Relaxed structures from a DFT study of these cases:
- a Si dangling bond (backed by three C) with P in place of the Si near the interface of Al2O3 on 4H-SiC(0001)
- a Si dangling bond (backed by three C) near the interface of Al2O3 on 4H-SiC(0001)

They can include metastable forms and reference structures, such as a clean host or a free molecule. Learned potentials proposed many of the starting structures, and made any amorphous part.

A periodic cell (Al50C75H3O81PSi74, charge -2), relaxed in r2SCAN:
284
Lattice="11.0974 0 0 -0.4268 11.0892 0 0.2194 0.2714 24.2736" pbc="T T T"
C 8.169 0.782 0.118
C 10.318 3.065 0.217
C 7.305 3.732 0.208
C 4.271 4.423 0.171
C 6.475 6.641 0.218
C 0.428 8.193 0.205
C 5.574 9.614 0.174
C 0.048 0.076 0.29
C 5.165 1.502 0.311
C 3.419 7.499 0.275
C 8.668 8.899 0.257
C 2.577 10.462 0.281
C 2.203 2.321 0.375
C 1.283 5.223 0.376
C 9.45 5.966 0.424
Si 6.476 0.251 0.806
Si 8.597 2.506 0.793
Si 5.599 3.255 0.844
Si 4.73 6.175 0.767
Si 6.881 8.386 0.792
Si 0.449 1.825 0.888
Si 7.721 5.435 0.904
Si 1.693 7.002 0.872
Si 3.912 9.193 0.903
Si 0.863 9.883 0.887
Si 8.991 10.668 0.858
Si 3.481 1.058 0.983
Si 2.628 4.04 1.004
Si 9.905 7.685 0.992
Si 10.696 4.726 1.054
C 6.462 0.282 2.721
C 8.592 2.507 2.722
C 5.595 3.255 2.746
C 4.728 6.211 2.701
C 6.898 8.425 2.71
C 3.464 1.045 2.823
C 0.482 1.79 2.777
C 2.609 4.012 2.845
C 7.724 5.457 2.787
C 1.741 6.956 2.775
C 9.874 7.693 2.842
C 3.88 9.19 2.773
C 0.905 9.912 2.775
C 9.015 10.653 2.753
C 10.709 4.727 2.881
Si 1.747 0.545 3.429
Si 9.861 1.288 3.405
Si 6.885 2.014 3.374
Si 3.905 2.776 3.442
Si 8.988 4.219 3.441
Si 6.01 4.982 3.394
Si 3.039 5.748 3.421
Si 8.152 7.19 3.414
Si 5.177 7.934 3.364
Si 2.176 8.68 3.422
Si 10.291 9.428 3.43
Si 7.31 10.149 3.386
Si 4.337 10.896 3.417
Si 0.901 3.496 3.471
Si 0.052 6.463 3.471
C 1.751 0.544 5.309
C 9.864 1.287 5.297
C 6.877 2.017 5.277
C 3.894 2.765 5.315
C 0.904 3.495 5.337
C 9 4.229 5.321
C 6.013 4.983 5.287
C 3.039 5.735 5.304
C 0.051 6.456 5.341
C 8.153 7.196 5.3
C 5.171 7.937 5.268
C 2.178 8.68 5.312
C 10.291 9.426 5.312
C 7.307 10.149 5.28
C 4.322 10.893 5.293
Si 6.454 0.291 5.927
Si 3.464 1.032 5.94
Si 5.604 3.255 5.934
Si 7.723 5.471 5.936
Si 4.746 6.218 5.935
Si 9.862 7.696 5.944
Si 6.874 8.43 5.928
Si 3.893 9.17 5.934
Si 9.009 10.656 5.945
Si 0.474 1.77 5.967
Si 8.578 2.504 5.95
Si 2.613 4.004 5.952
Si 10.714 4.723 5.966
Si 1.759 6.954 5.96
Si 0.899 9.914 5.96
C 6.446 0.287 7.802
C 3.467 1.028 7.798
C 0.494 1.772 7.834
C 8.583 2.506 7.831
C 5.609 3.26 7.811
C 2.614 4.009 7.81
C 10.715 4.72 7.839
C 7.736 5.476 7.808
C 4.752 6.218 7.816
C 1.758 6.949 7.836
C 9.866 7.696 7.812
C 6.874 8.427 7.807
C 3.89 9.168 7.82
C 0.899 9.909 7.841
C 9.013 10.656 7.824
Si 5.169 1.531 8.447
Si 8.139 0.778 8.465
Si 2.22 2.279 8.51
Si 10.312 2.975 8.487
Si 7.315 3.762 8.469
Si 4.32 4.485 8.461
Si 1.333 5.211 8.47
Si 9.444 5.97 8.458
Si 6.463 6.699 8.466
Si 3.468 7.444 8.463
Si 0.473 8.18 8.469
Si 8.58 8.925 8.456
Si 5.598 9.654 8.468
Si 2.61 10.419 8.466
Si 10.728 11.162 8.501
C 5.221 1.531 10.312
C 2.399 2.338 10.279
C 4.356 4.522 10.348
C 9.47 5.976 10.324
C 6.482 6.696 10.349
C 8.568 8.908 10.321
C 8.118 0.758 10.356
C 10.264 2.965 10.352
C 7.322 3.786 10.363
C 1.344 5.204 10.366
C 3.462 7.443 10.357
C 0.484 8.176 10.36
C 5.591 9.635 10.37
C 2.623 10.431 10.365
C 10.693 11.126 10.383
Si 3.49 1.106 10.944
Si 8.571 2.482 10.923
Si 5.628 3.266 10.916
Si 2.646 3.972 10.926
Si 6.415 0.278 10.984
Si 10.72 4.695 10.957
Si 7.796 5.512 11.033
Si 4.78 6.224 10.956
Si 1.755 6.915 10.963
Si 9.859 7.704 10.968
Si 6.884 8.405 11.006
Si 3.876 9.165 10.959
Si 0.914 9.918 10.963
Si 8.986 10.632 10.952
P 11.093 1.632 11.418
H 4.742 6.22 12.449
O 10.598 4.696 12.544
O 6.171 0.292 12.611
O 8.346 2.599 12.574
O 5.611 3.212 12.595
O 2.793 4.034 12.627
O 1.838 6.867 12.632
O 9.752 7.85 12.628
O 6.906 8.243 12.608
O 3.745 9.24 12.62
O 0.917 9.683 12.606
O 8.958 10.512 12.588
O 3.648 1.165 12.651
O 8.018 5.659 12.682
Al 4.233 10.833 13.445
Al 9.655 1.107 13.481
Al 4.027 2.922 13.535
Al 9.313 4.151 13.632
Al 8.122 7.406 13.562
Al 2.006 8.488 13.653
Al 10.123 9.437 13.672
Al 6.916 2.415 13.774
Al 2.552 5.43 13.897
O 10.283 2.682 14.155
O 10.491 11.146 14.32
O 7.998 1.048 14.52
O 5.161 2.01 14.647
O 8.71 8.869 14.644
O 2.713 10.153 14.605
O 7.718 3.799 14.659
O 3.932 4.419 14.729
O 2.874 7.098 14.725
O 0.455 8.752 14.759
Al 1.086 11.074 14.804
O 2.016 1.694 14.901
Al 0.683 2.821 15.016
O 1.263 4.572 14.954
O 9.742 5.297 15.043
O 5.136 10.527 15.151
O 7.569 6.832 15.255
Al 7.946 5.169 15.739
Al 6.739 11.212 15.708
Al 0.132 5.514 15.95
Al 3.814 9.638 16.055
Al 4.771 1.358 16.219
Al 8.128 8.382 16.223
Al 4.435 4.397 16.405
Al 2.835 7.173 16.474
O 10.954 2.412 16.635
O 0.97 6.903 16.634
Al 0.359 8.628 16.567
O 0.57 10.668 16.581
O 6.209 4.418 16.799
O 4.53 8.021 16.817
O 6.43 1.388 16.878
O 2.308 8.892 16.852
O 7.362 10.03 16.873
O 3.468 11.134 17.044
O 4.066 2.766 17.12
O 9.692 8.455 17.164
O 8.88 5.081 17.328
O 3.25 5.547 17.267
Al 0.222 0.936 17.5
O 0.332 4.725 17.625
Al 6.844 2.962 17.668
Al 10.032 3.583 17.739
O 7.287 7.461 17.734
Al 1.904 10.444 17.84
O 8.52 2.642 18.084
Al 5.619 7.787 18.196
O 1.817 1.101 18.36
Al 1.867 5.181 18.39
Al 8.65 6.497 18.359
Al 3.267 2.105 18.537
O 9.651 11.249 18.523
O 0.573 9.087 18.619
Al 7.115 10.331 18.653
O 5.541 9.491 18.882
Al 9.894 9.086 18.969
O 2.371 3.556 19.177
O 10.603 2.66 19.255
O 2.683 10.008 19.349
Al 9.146 1.484 19.388
O 6.165 3.46 19.358
O 9.821 7.255 19.434
O 4.589 1.194 19.474
O 5.354 6.464 19.512
O 7.36 0.822 19.552
O 8.181 9.325 19.601
O 1.684 6.439 19.677
Al 4.299 10.478 19.656
O 8.133 5.525 19.767
Al 1.774 8.427 19.822
Al 6.474 5.118 19.928
Al 1.009 2.841 20.091
Al 5.924 2.044 20.438
O 3.374 8.129 20.598
Al 9.429 6.291 20.924
O 10.201 9.711 20.941
O 1.513 1.37 21.03
Al 4.423 6.892 21.052
O 9.611 1.162 21.196
O 0.691 4.178 21.187
Al 1.506 5.813 21.421
Al 8.514 9.194 21.397
O 4.511 10.324 21.425
Al 11.151 0.269 21.483
O 1.361 9.086 21.517
O 4.424 2.556 21.604
O 3.423 5.469 21.596
O 11.02 6.843 21.738
O 8.277 7.404 21.711
O 7.203 2.34 21.79
O 6.448 5.148 21.774
O 5.723 7.88 21.851
O 9.252 4.69 22.013
Al 3.022 9.332 22.033
O 7.266 10.362 21.966
Al 2.982 1.443 22.115
Al 8.258 0.944 22.38
Al 7.656 3.957 22.516
Al -0.006 8.521 22.533
Al 5.749 9.6 22.483
Al 3.935 4.061 22.615
Al 6.88 6.786 22.566
Al 10.85 4.198 22.732
O 2.752 10.96 23.025
O 0.387 0.355 23.137
O 3.512 8.039 23.119
O 9.367 9.149 23.113
O 2.597 2.815 23.17
O 1.232 5.256 23.217
H 5.361 1.765 23.491
H 9.722 6.286 23.611

A periodic cell (Al50C75H3O81PSi74, charge -2), relaxed in r2SCAN:
284
Lattice="11.0974 0 0 -0.4268 11.0892 0 0.2194 0.2714 24.2736" pbc="T T T"
C 8.189 0.767 0.144
C 10.343 3.085 0.225
C 7.317 3.711 0.24
C 4.287 4.419 0.167
C 6.494 6.638 0.198
C 0.465 8.194 0.172
C 5.606 9.589 0.237
C 0.041 0.1 0.306
C 5.186 1.477 0.3
C 2.231 2.296 0.347
C 3.475 7.5 0.296
C 8.688 8.893 0.284
C 2.649 10.329 0.259
C 1.31 5.228 0.4
C 9.47 5.963 0.436
Si 6.498 0.233 0.802
Si 8.622 2.492 0.79
Si 5.602 3.228 0.83
Si 4.755 6.168 0.757
Si 6.904 8.378 0.806
Si 0.931 9.9 0.83
Si 3.484 0.945 0.873
Si 0.47 1.833 0.877
Si 7.735 5.426 0.888
Si 1.736 7.006 0.857
Si 9.01 10.663 0.891
Si 2.65 4.015 0.989
Si 9.936 7.686 0.974
Si 3.93 9.19 0.964
Si 10.718 4.726 1.061
C 6.471 0.274 2.741
C 8.609 2.499 2.737
C 4.747 6.198 2.715
C 6.914 8.406 2.739
C 3.474 1.024 2.78
C 0.497 1.79 2.786
C 5.603 3.24 2.75
C 2.623 4 2.845
C 7.736 5.449 2.79
C 1.764 6.956 2.779
C 9.896 7.686 2.843
C 3.914 9.167 2.838
C 0.901 9.908 2.765
C 9.014 10.64 2.791
C 10.725 4.726 2.897
Si 1.765 0.535 3.396
Si 9.875 1.28 3.397
Si 6.896 2.003 3.362
Si 3.91 2.746 3.41
Si 9.001 4.214 3.431
Si 6.021 4.967 3.384
Si 3.055 5.736 3.409
Si 8.172 7.18 3.408
Si 5.196 7.917 3.381
Si 2.19 8.683 3.412
Si 10.305 9.422 3.419
Si 7.312 10.137 3.391
Si 4.341 10.892 3.412
Si 0.917 3.491 3.459
Si 0.073 6.463 3.46
C 1.762 0.536 5.304
C 9.872 1.282 5.306
C 6.885 2.011 5.285
C 3.902 2.754 5.314
C 0.915 3.492 5.342
C 9.01 4.227 5.327
C 6.024 4.974 5.295
C 3.047 5.723 5.316
C 0.063 6.455 5.345
C 8.165 7.188 5.312
C 5.184 7.921 5.298
C 2.186 8.671 5.318
C 10.3 9.418 5.318
C 7.307 10.14 5.3
C 4.326 10.893 5.313
Si 6.458 0.287 5.921
Si 3.467 1.03 5.929
Si 0.484 1.763 5.932
Si 8.582 2.504 5.933
Si 5.612 3.248 5.919
Si 2.624 3.99 5.939
Si 10.723 4.724 5.949
Si 7.731 5.466 5.931
Si 4.755 6.207 5.935
Si 9.871 7.692 5.936
Si 6.883 8.419 5.932
Si 3.901 9.161 5.925
Si 0.909 9.903 5.936
Si 9.014 10.645 5.926
Si 1.768 6.948 5.951
C 6.446 0.286 7.814
C 3.459 1.034 7.821
C 0.481 1.764 7.819
C 8.575 2.506 7.83
C 5.612 3.256 7.817
C 2.616 3.987 7.836
C 10.72 4.723 7.838
C 7.736 5.473 7.821
C 4.75 6.207 7.832
C 1.762 6.94 7.843
C 9.867 7.694 7.82
C 6.877 8.423 7.827
C 3.893 9.163 7.83
C 0.908 9.898 7.83
C 9.01 10.649 7.82
Si 8.142 0.777 8.45
Si 5.172 1.529 8.435
Si 10.294 2.982 8.444
Si 10.726 11.136 8.449
Si 2.176 2.259 8.46
Si 7.313 3.763 8.469
Si 4.326 4.479 8.455
Si 1.332 5.213 8.47
Si 9.441 5.973 8.457
Si 6.46 6.696 8.471
Si 3.468 7.439 8.467
Si 0.474 8.17 8.464
Si 8.583 8.922 8.454
Si 5.599 9.652 8.47
Si 2.611 10.401 8.461
C 8.115 0.772 10.347
C 5.158 1.545 10.308
C 10.302 2.946 10.331
C 9.455 5.986 10.332
C 8.58 8.932 10.335
C 10.734 11.159 10.343
C 2.135 2.254 10.384
C 7.323 3.783 10.394
C 4.317 4.467 10.354
C 1.325 5.2 10.38
C 6.463 6.692 10.362
C 3.455 7.436 10.369
C 0.476 8.166 10.363
C 5.586 9.649 10.38
C 2.607 10.412 10.367
Si 8.559 2.486 10.917
Si 8.995 10.653 10.937
Si 6.398 0.292 10.991
Si 3.469 1.05 10.975
Si 5.612 3.251 10.955
Si 2.607 3.989 10.974
Si 10.691 4.713 10.962
Si 4.756 6.205 10.964
Si 1.749 6.918 10.984
Si 9.855 7.713 10.99
Si 6.873 8.417 11.018
Si 3.88 9.159 10.977
Si 0.908 9.885 10.976
P 0.45 1.752 11.103
Si 7.784 5.533 11.059
O 10.566 4.672 12.543
H 4.723 6.176 12.456
O 6.186 0.365 12.623
O 3.617 1.132 12.643
O 8.435 2.418 12.572
O 5.581 3.17 12.624
O 2.757 4.011 12.649
O 1.83 6.87 12.645
O 9.739 7.895 12.642
O 6.908 8.287 12.616
O 3.773 9.257 12.625
O 0.902 9.68 12.615
O 9.059 10.72 12.57
O 7.995 5.707 12.689
Al 4.266 10.83 13.511
Al 3.946 2.859 13.609
Al 8.097 7.44 13.607
Al 9.582 1.066 13.748
Al 9.342 4.131 13.69
Al 2.009 8.493 13.702
Al 10.162 9.427 13.743
Al 6.894 2.335 13.761
Al 2.563 5.442 13.947
O 10.328 2.644 14.144
O 10.518 11.14 14.395
O 7.968 1.025 14.617
O 7.719 3.771 14.578
O 2.722 10.169 14.595
O 5.091 1.897 14.65
O 2.905 7.107 14.725
O 8.686 8.902 14.661
O 2.073 1.765 14.822
O 3.913 4.379 14.75
O 0.464 8.712 14.782
O 1.247 4.61 14.942
Al 1.14 11.126 14.852
Al 0.714 2.862 15.047
O 9.732 5.263 15.065
O 5.196 10.413 15.113
O 7.563 6.832 15.269
Al 7.847 5.137 15.743
Al 6.688 11.182 15.806
Al 0.119 5.556 15.961
Al 3.869 9.627 16.079
Al 4.709 1.416 16.299
Al 8.099 8.396 16.295
Al 4.424 4.413 16.444
Al 2.904 7.208 16.491
O 11.021 2.452 16.636
O 1.032 6.899 16.647
Al 0.406 8.631 16.622
O 0.635 10.701 16.578
O 6.214 4.362 16.71
O 4.569 8.051 16.813
O 2.339 8.911 16.842
O 6.369 1.377 16.881
O 7.392 10.049 16.938
O 3.485 11.123 17.01
O 9.716 8.465 17.142
O 4.039 2.804 17.193
O 3.264 5.576 17.246
O 8.769 5.082 17.315
Al 0.276 0.967 17.503
O 0.262 4.778 17.597
Al 6.854 2.929 17.657
Al 9.957 3.624 17.701
O 7.21 7.523 17.814
O 8.525 2.564 17.913
Al 1.952 10.479 17.864
O 1.868 1.128 18.332
Al 1.814 5.292 18.338
Al 8.511 6.452 18.406
Al 5.421 7.828 18.399
O 10.129 0.261 18.485
O 0.618 9.021 18.581
Al 3.23 2.189 18.66
Al 7.176 10.335 18.741
Al 9.964 8.937 18.959
O 5.59 9.598 18.99
O 2.285 3.676 19.117
O 10.432 2.878 19.281
O 6.206 3.387 19.324
Al 9.188 1.499 19.394
O 9.775 7.178 19.404
O 2.615 10.063 19.421
O 4.56 1.162 19.548
O 5.49 6.27 19.499
O 7.397 0.862 19.552
O 1.64 6.493 19.641
O 3.768 7.941 19.612
Al 1.985 8.363 19.72
O 8.36 9.413 19.663
O 8.176 5.397 19.797
Al 4.239 10.41 19.831
Al 0.836 3.184 20.046
Al 6.528 4.985 20.004
Al 5.974 1.993 20.43
Al 4.415 6.9 20.842
O 1.299 1.801 20.939
Al 9.388 6.237 20.939
O 9.666 1.022 21.133
O 10.465 9.628 21.105
O 0.621 4.466 21.164
Al 0.332 0.311 21.539
O 4.373 2.681 21.51
Al 1.471 6.09 21.454
Al 8.596 9.213 21.468
O 3.398 5.614 21.594
O 1.755 8.378 21.551
O 4.349 10.268 21.612
O 8.232 7.401 21.662
O 7.229 2.281 21.808
O 6.467 5.067 21.821
O 10.874 6.823 21.79
O 5.67 7.819 21.752
Al 2.828 1.605 21.855
O 7.223 10.289 21.995
O 1.805 11.032 21.97
O 9.224 4.663 22.068
Al 8.357 0.863 22.372
Al 0.055 8.473 22.449
Al 6.841 6.762 22.516
Al 5.651 9.489 22.547
Al 7.667 3.891 22.559
Al 3.908 4.145 22.576
Al 2.802 9.699 22.592
Al 10.865 4.294 22.738
O 2.603 2.829 23.149
O 11.046 0.544 23.199
O 1.257 5.329 23.24
O 3.701 8.221 23.178
O 9.367 9.091 23.154
H 5.396 1.74 23.477
H 9.736 6.293 23.623

A periodic cell (Al50C75H3O81PSi74), relaxed in r2SCAN:
284
Lattice="11.0974 0 0 -0.4268 11.0892 0 0.2194 0.2714 24.2736" pbc="T T T"
C 8.166 0.784 0.119
C 10.315 3.066 0.218
C 7.302 3.733 0.21
C 4.269 4.425 0.173
C 6.473 6.643 0.221
C 0.426 8.194 0.204
C 5.573 9.615 0.177
C 0.045 0.077 0.291
C 5.163 1.504 0.312
C 3.418 7.5 0.277
C 8.665 8.9 0.258
C 2.576 10.463 0.283
C 2.202 2.323 0.374
C 1.28 5.223 0.374
C 9.447 5.966 0.424
Si 6.473 0.252 0.801
Si 8.594 2.507 0.789
Si 5.596 3.257 0.839
Si 4.727 6.176 0.764
Si 6.879 8.387 0.789
Si 0.446 1.827 0.881
Si 7.718 5.436 0.9
Si 1.691 7.003 0.865
Si 3.911 9.194 0.9
Si 0.861 9.883 0.881
Si 8.987 10.669 0.853
Si 3.479 1.059 0.98
Si 2.626 4.042 0.999
Si 10.693 4.727 1.049
Si 9.902 7.686 0.985
C 6.457 0.285 2.724
C 8.588 2.51 2.723
C 5.591 3.257 2.748
C 4.724 6.213 2.705
C 6.894 8.427 2.712
C 3.461 1.047 2.825
C 0.48 1.792 2.776
C 2.607 4.013 2.845
C 7.72 5.459 2.787
C 1.739 6.956 2.774
C 9.87 7.694 2.84
C 3.879 9.193 2.775
C 0.902 9.913 2.774
C 9.011 10.655 2.753
C 10.706 4.729 2.88
Si 1.745 0.546 3.416
Si 9.857 1.291 3.392
Si 6.881 2.017 3.364
Si 3.901 2.778 3.435
Si 8.985 4.223 3.431
Si 6.006 4.984 3.387
Si 3.035 5.748 3.416
Si 8.148 7.192 3.406
Si 5.174 7.936 3.358
Si 2.175 8.68 3.411
Si 10.287 9.429 3.417
Si 7.304 10.151 3.376
Si 4.332 10.899 3.412
Si 0.899 3.5 3.458
Si 0.049 6.467 3.46
C 1.749 0.546 5.304
C 9.859 1.292 5.292
C 6.872 2.021 5.275
C 3.892 2.768 5.318
C 0.902 3.5 5.333
C 8.997 4.235 5.318
C 6.01 4.987 5.287
C 3.034 5.732 5.311
C 0.047 6.462 5.336
C 8.148 7.201 5.299
C 5.167 7.939 5.271
C 2.178 8.678 5.306
C 10.289 9.429 5.306
C 7.3 10.152 5.279
C 4.316 10.898 5.301
Si 6.45 0.296 5.916
Si 3.458 1.039 5.929
Si 0.47 1.774 5.932
Si 8.571 2.513 5.928
Si 5.603 3.261 5.922
Si 2.61 4.001 5.942
Si 10.711 4.732 5.947
Si 7.718 5.477 5.925
Si 4.741 6.22 5.927
Si 1.755 6.956 5.948
Si 9.857 7.701 5.929
Si 6.869 8.432 5.92
Si 3.889 9.17 5.924
Si 0.899 9.91 5.934
Si 9.003 10.656 5.921
C 6.438 0.293 7.803
C 3.453 1.041 7.815
C 0.473 1.772 7.811
C 8.569 2.514 7.819
C 5.606 3.265 7.81
C 2.607 3.995 7.83
C 10.713 4.73 7.829
C 7.729 5.482 7.808
C 4.742 6.218 7.819
C 1.753 6.948 7.833
C 9.858 7.702 7.807
C 6.865 8.432 7.811
C 3.883 9.171 7.821
C 0.901 9.905 7.82
C 9.001 10.658 7.808
Si 8.134 0.786 8.442
Si 5.166 1.537 8.43
Si 10.287 2.99 8.438
Si 4.319 4.489 8.446
Si 9.434 5.981 8.446
Si 8.573 8.93 8.441
Si 10.719 11.144 8.439
Si 2.169 2.267 8.457
Si 7.309 3.772 8.458
Si 1.324 5.221 8.463
Si 6.453 6.704 8.461
Si 3.459 7.446 8.46
Si 0.467 8.178 8.454
Si 5.59 9.659 8.463
Si 2.604 10.41 8.457
C 8.109 0.78 10.34
C 5.155 1.551 10.303
C 10.3 2.953 10.323
C 4.315 4.475 10.343
C 9.453 5.991 10.318
C 6.459 6.698 10.35
C 0.474 8.173 10.35
C 8.574 8.938 10.32
C 10.729 11.167 10.329
C 2.131 2.261 10.38
C 7.324 3.791 10.376
C 1.324 5.207 10.37
C 3.45 7.44 10.359
C 5.579 9.652 10.37
C 2.603 10.421 10.364
Si 8.557 2.496 10.905
Si 5.617 3.261 10.933
Si 10.692 4.721 10.949
Si 8.991 10.659 10.918
Si 6.393 0.294 10.984
Si 3.466 1.061 10.974
Si 2.605 3.996 10.964
Si 7.783 5.537 11.042
Si 4.753 6.212 10.955
Si 1.745 6.924 10.974
Si 9.854 7.718 10.967
Si 6.869 8.422 11.005
Si 3.872 9.162 10.966
Si 0.901 9.893 10.963
P 0.446 1.757 11.094
H 4.72 6.184 12.447
O 10.585 4.683 12.531
O 6.178 0.346 12.615
O 3.627 1.149 12.648
O 8.438 2.442 12.564
O 5.606 3.191 12.604
O 2.769 4.016 12.642
O 1.829 6.875 12.638
O 9.746 7.897 12.62
O 6.909 8.288 12.604
O 3.754 9.252 12.619
O 0.887 9.686 12.605
O 9.067 10.726 12.55
O 8.003 5.703 12.673
Al 4.251 10.826 13.484
Al 4.003 2.897 13.577
Al 8.116 7.435 13.564
Al 9.592 1.068 13.725
Al 9.362 4.123 13.665
Al 2.005 8.489 13.684
Al 10.173 9.444 13.697
Al 6.912 2.364 13.758
Al 2.558 5.435 13.933
O 10.343 2.641 14.121
O 10.505 11.139 14.395
O 7.98 1.034 14.599
O 5.145 1.949 14.641
O 7.744 3.776 14.594
O 8.701 8.919 14.621
O 2.719 10.157 14.603
O 3.939 4.402 14.733
O 2.883 7.096 14.731
O 0.468 8.747 14.776
O 2.064 1.72 14.873
Al 1.115 11.096 14.862
Al 0.717 2.826 15.04
O 1.269 4.575 14.96
O 9.765 5.248 15.052
O 5.165 10.458 15.133
O 7.619 6.83 15.241
Al 7.941 5.145 15.73
Al 6.701 11.184 15.77
Al 0.14 5.511 15.98
Al 3.834 9.623 16.067
Al 8.149 8.391 16.223
Al 4.751 1.39 16.254
Al 4.449 4.41 16.419
Al 2.847 7.174 16.491
O 10.967 2.403 16.622
O 0.984 6.9 16.641
Al 0.378 8.627 16.602
O 0.599 10.697 16.605
O 6.24 4.395 16.756
O 4.539 8.009 16.824
O 2.319 8.896 16.849
O 6.413 1.387 16.891
O 7.37 10.019 16.899
O 3.482 11.131 17.025
O 4.065 2.789 17.14
O 9.707 8.467 17.15
O 8.887 5.069 17.317
O 3.261 5.546 17.269
Al 0.239 0.958 17.554
O 0.347 4.714 17.635
Al 6.857 2.955 17.688
Al 10.042 3.577 17.743
O 7.295 7.45 17.718
Al 1.927 10.458 17.85
O 8.536 2.629 18.082
Al 5.631 7.782 18.207
O 1.851 1.117 18.371
Al 1.879 5.184 18.41
Al 8.647 6.48 18.36
O 9.665 11.229 18.536
Al 3.286 2.131 18.58
O 0.582 9.079 18.612
Al 7.121 10.318 18.681
O 5.544 9.486 18.888
Al 9.9 9.083 18.974
O 10.639 2.619 19.225
O 2.384 3.571 19.203
Al 9.155 1.466 19.394
O 6.166 3.462 19.353
O 9.825 7.245 19.421
O 2.692 10.013 19.352
O 4.605 1.193 19.474
O 5.36 6.461 19.514
O 7.371 0.818 19.551
O 8.187 9.306 19.609
O 1.693 6.446 19.681
Al 4.307 10.474 19.672
O 8.136 5.51 19.765
Al 1.782 8.428 19.827
Al 6.476 5.118 19.942
Al 1.017 2.842 20.106
Al 5.927 2.048 20.449
O 3.386 8.138 20.598
Al 9.434 6.288 20.922
O 10.206 9.703 20.947
O 1.52 1.368 21.035
Al 4.425 6.895 21.058
O 9.62 1.165 21.196
O 0.678 4.183 21.183
Al 1.505 5.816 21.426
Al 8.517 9.187 21.405
O 4.514 10.334 21.437
Al 11.158 0.265 21.485
O 1.367 9.089 21.517
O 4.425 2.559 21.601
O 3.421 5.473 21.599
O 11.022 6.845 21.735
O 8.281 7.397 21.71
O 7.207 2.34 21.79
O 6.445 5.146 21.781
O 5.728 7.882 21.853
O 9.25 4.689 22.015
Al 3.026 9.334 22.038
O 7.27 10.363 21.965
Al 2.987 1.442 22.121
Al 8.264 0.944 22.378
Al 7.657 3.957 22.518
Al -0.006 8.524 22.526
Al 5.755 9.602 22.485
Al 3.937 4.065 22.613
Al 6.883 6.786 22.567
Al 10.844 4.198 22.731
O 2.752 10.96 23.031
O 0.384 0.354 23.14
O 3.514 8.038 23.121
O 9.364 9.147 23.116
O 2.601 2.817 23.172
O 1.227 5.253 23.218
H 5.358 1.767 23.492
H 9.719 6.285 23.61
